{"compound": "orthorhombic Zr4RuRh3", "space_group": "Amm2", "method": "PBEsol", "remark": "doubtful: the cell and its end members may not have kept one structure", "ΔH_mix relative to ZrRh (Cmcm) and ZrRu (Cmcm) [meV atom⁻¹]": -26.97}